First-principles data

| compound | functional | remark | ΔH of reaction at 298 K [kJ mol⁻¹] |
|---|---|---|---|
| gas-phase ligand exchange AlF3 + Si(CH3)3(N(CH3)2) → Al(N(CH3)2)F2 + SiF(CH3)3 | r2SCAN-D4//ωB97X-D3(BJ) | not checked against measurements | -21.8 |
| Si(CH3)3(OCH3) + Al(CH3)3 → Si(CH3)4 + Al(CH3O)(CH3)2 (gas-phase ligand exchange) | r2SCAN-D4//ωB97X-D3(BJ) | not checked against measurements | -38.6 |